First-principles data

We ran r²SCAN on PbSi$_{5}$ [C2/m] (-1.2% (001) biaxial strain) and found that its lowest ω$_{opt}$(Γ) (< 0 if imaginary) is 40.84 cm-1.